DFT results

[DFT (r2SCAN)] hexagonal Hf1 N2 V1 (#187), (11-20)-oriented surface, 8.9 Å thick: magnetic moment = 0.36 μ_B/atom
[HSEsol] MnPtSe3S, sheet: magnetic moment = 0.50 μ_B/atom